Simulation summary

When a defect pair of strontium at the hafnium position and tungsten at the hafnium position in monoclinic HfO2 in P21/c, #14 (charge -2, spin 1, about C1 symmetry, nucleus: Hf with 7 O at 2.04 to 2.24 Å, 3.39 Å from the atom with the most spin) is calculated with r2SCAN on HSE06 geometries (remark: hardly checked against measurements for such a metal; the isotropic part lacks core polarization), the ¹⁷⁷Hf isotropic hyperfine parameter a_iso is 8.21 MHz and the dipolar ¹⁷⁷Hf hyperfine coupling constant T (A∥ = a_iso + 2T) is 0.21 MHz.